Simulation summary

Crystal & Space group & System & Theory & Surface energy [J/m²] \\
\hline
Ru3Pt2 & P4/nmm & (001) surface & r²SCAN & 1.77 \\
MgCd2TeSe2 & Cmc21 & (100) surface & r2SCAN+rVV10 & 0.42 \\
Ni4Ge3Si & P21/m & (102) surface, no spin & r2SCAN+rVV10 & 1.88 \\
lithium metahafnate (Li$_2$HfO$_3$) & C2/c & (11$\bar{1}$) slab & r²SCAN & 1.22 \\
half-Heusler TiNiSb & - & (100) slab & r²SCAN & 1.37 \\
AgAu$_3$Sc$_4$O$_8$ & P2/m & (100) slab & r²SCAN & 0.86 \\
Ba$_4$Sm$_2$Cu$_5$SbO$_{14}$ & P4/mbm & (101) slab & r²SCAN & 1.20 \\
Sc$_{15}$VReRu$_8$Pt$_7$ & R3m & (10$\bar{1}$7) slab & GGA-PBEsol & 2.12 \\